DFT results

DFT-PBEsol gives ordered Ga0.5In0.5S [R3m] a cell volume per atom of 19.9 Å³ per atom. DFT-r2SCAN gives Ta4ZnAlN2 [P-6m2] a cell volume per atom of 13.7 Å³ per atom.